AlGa<sub>2</sub>LuO<sub>6</sub> in R3, R3 configuration, 100% heteroatomic pairs; DFT (PBE); cell parameter a: 5.145 angstrom; c-axis lattice parameter: 13.90 angstrom; calculated density: 6.839 g/cm3; mean NN distance: 1.961 angstrom
Ni<sub>4</sub>GeSn in P-6m2; r2SCAN meta-GGA; cell parameter a: 4.127 angstrom; c-axis lattice parameter: 5.134 angstrom; calculated density: 9.345 g/cm3; mean NN distance: 2.420 angstrom; smallest first-neighbour distance of nickel: 2.383 angstrom; longest Ni–neighbour distance in the first coordination sphere: 2.724 angstrom
VNbN<sub>2</sub> in P-6, under biaxial strain of +3% in the (0001) plane; DFT (PBEsol); cell parameter a: 5.055 angstrom; c-axis lattice parameter: 5.444 angstrom; calculated density: 7.106 g/cm3; mean NN distance: 2.141 angstrom; smallest first-neighbour distance of niobium: 2.183 angstrom; longest Nb–neighbour distance in the first coordination sphere: 2.216 angstrom
Ge<sub>2</sub>SiN<sub>4</sub> in I-42d, under biaxial strain of -3.6% in the (001) plane; DFT (PBEsol); cell parameter a: 6.515 angstrom; c-axis lattice parameter: 6.920 angstrom; calculated density: 5.187 g/cm3; mean NN distance: 1.770 angstrom; smallest first-neighbour distance of germanium: 1.840 angstrom; longest Ge–neighbour distance in the first coordination sphere: 1.849 angstrom
boron nitride (BN) in P6<sub>3</sub>/mmc, under biaxial strain of -0.5% in the (0001) plane; rVV10; cell parameter a: 2.503 angstrom; calculated density: 2.272 g/cm3; mean NN distance: 1.445 angstrom; smallest first-neighbour distance of boron: 1.445 angstrom; longest B–neighbour distance in the first coordination sphere: 1.445 angstrom; ε<sub>⊥</sub> (normal to the (0001) plane): -0.083 % [experiment: unstrained BN (hexagonal (h-BN), P63/mmc): density 2.18 g/cm³; unstrained BN (hexagonal, P63/mmc): a = 2.5, c = 6.7 Å]
Sn<sub>2</sub>GeSi<sub>5</sub> in P3m1; DFT (PBEsol); cell parameter a: 4.040 angstrom; c-axis lattice parameter: 26.75 angstrom; calculated density: 3.956 g/cm3; mean NN distance: 2.425 angstrom
CdMgSSe in R3m; DFT (PBEsol); cell parameter a: 4.163 angstrom; c-axis lattice parameter: 20.27 angstrom; calculated density: 4.055 g/cm3; mean NN distance: 2.494 angstrom
WMoO6 in Cmm2; DFT (PBE); cell parameter a: 10.80 angstrom; unit cell dimension b: 10.83 angstrom; c-axis lattice parameter: 3.945 angstrom; calculated density: 5.409 g/cm3; smallest first-neighbour distance of molybdenum: 1.736 angstrom; longest Mo–neighbour distance in the first coordination sphere: 1.796 angstrom